DFT results

BaGe2 [Pnma], temperature: 600, bands: hse06, carriers: holes, doping: 19; perturbation theory (r²SCAN); electronic permittivity, as AMSET was given it: 12.0
GaMg2PN4 [Pc], temperature: 600, bands: hse06, carriers: electrons, doping: 19; perturbation theory (r²SCAN); electronic permittivity, as AMSET was given it: 4.3
CuHg2AlS4 [I-4], temperature: 600, bands: hse06, carriers: holes, doping: 19; perturbation theory (r²SCAN); electronic permittivity, as AMSET was given it: 8.4
CdMg2TeSe2 [Cmc21]; perturbation theory (r²SCAN); electronic permittivity, as AMSET was given it: 5.2
InNa3O3 [P21/c], temperature: 900, bands: hse06, carriers: electrons, doping: 19; perturbation theory (r²SCAN); electronic permittivity, as AMSET was given it: 3.2
Zn4Se3S [I-42m], temperature: 900, bands: hse06, carriers: electrons, doping: 19; perturbation theory (r²SCAN); electronic permittivity, as AMSET was given it: 6.1
HfSnO4 [Cmmm]; perturbation theory (r²SCAN); electronic permittivity, as AMSET was given it: 4.2
ilmenite-type SnZnO3 [R-3]; perturbation theory (r²SCAN); electronic permittivity, as AMSET was given it: 4.3
PdBi2O4 [P4/ncc]; perturbation theory (r²SCAN); electronic permittivity, as AMSET was given it: 6.6
Al2Cu2TeS3 [C2]; perturbation theory (r²SCAN); electronic permittivity, as AMSET was given it: 6.7
SnAgLa3S7 [P63]; perturbation theory (r²SCAN); electronic permittivity, as AMSET was given it: 6.9
Ce3Pt3Sb4 [I-43d]; perturbation theory (r²SCAN); electronic permittivity, as AMSET was given it: 38.9
TeSe2 [C2]; perturbation theory (r²SCAN); electronic permittivity, as AMSET was given it: 15.9
La3CuO6 [P2/m]; perturbation theory (r²SCAN+U); electronic permittivity, as AMSET was given it: 5.4
TaCu2RbS4 [Ama2]; perturbation theory (r²SCAN); electronic permittivity, as AMSET was given it: 4.7
Ge3TeSe2 [P3m1]; perturbation theory (r²SCAN); electronic permittivity, as AMSET was given it: 29.0
Ga4GeSb2Se [I-42m]; perturbation theory (r²SCAN); electronic permittivity, as AMSET was given it: 14.8
Sr2AuSb [Fm-3m]; perturbation theory (r²SCAN); electronic permittivity, as AMSET was given it: 18.6
BaZnCO3F2 [P63/m]; perturbation theory (r²SCAN); electronic permittivity, as AMSET was given it: 2.8
chalcopyrite SnZnP2; perturbation theory (r²SCAN); electronic permittivity, as AMSET was given it: 10.5
AlKSb4 [Pnma]; perturbation theory (r²SCAN); electronic permittivity, as AMSET was given it: 10.8
brownmillerite In2Sr2O5; perturbation theory (r²SCAN); electronic permittivity, as AMSET was given it: 3.9
AlScCO [R-3m], temperature: 600, bands: hse06, carriers: electrons, doping: 19; perturbation theory (r²SCAN); electronic permittivity, as AMSET was given it: 7.8
perovskite InBiO3 [Pna21]; perturbation theory (r²SCAN); electronic permittivity, as AMSET was given it: 5.4
ZnCu2SiTeSe3 [P1], temperature: 600, bands: hse06, carriers: electrons, doping: 19; perturbation theory (r²SCAN); electronic permittivity, as AMSET was given it: 9.0
Sn2Li2Se3 [C2/m]; perturbation theory (r²SCAN); electronic permittivity, as AMSET was given it: 10.8
Zn2TeSe [R3m]; perturbation theory (r²SCAN); electronic permittivity, as AMSET was given it: 7.2
VZn2N3 [Cmc21]; perturbation theory (r²SCAN); electronic permittivity, as AMSET was given it: 8.1
MgCdGe2P4 [I-4]; perturbation theory (r²SCAN); electronic permittivity, as AMSET was given it: 9.5
CuGePS [Pca21], temperature: 600, bands: hse06, carriers: electrons, doping: 19; perturbation theory (r²SCAN); electronic permittivity, as AMSET was given it: 11.7
spinel In2ZnO4; perturbation theory (r²SCAN); electronic permittivity, as AMSET was given it: 4.2
Cd3BeTe4 [I-42m], temperature: 300, bands: hse06, carriers: electrons, doping: 19; perturbation theory (r²SCAN); electronic permittivity, as AMSET was given it: 7.4